Calculated properties

YSc4InN6 (P4mm, #99) was studied in PET-OMat-S (machine-learned potential), where its heat of formation equals -1.53 eV atom⁻¹.
Within MACE-MPA-0 (machine-learned potential), Na2Si2O5 (I41/a) is found to have a heat of formation of -2.61 eV atom⁻¹. As measured, Na2Si2O5 (phase not stated) has a formation enthalpy of -591.35 kcal/mol (298 K, crystalline, from the elements).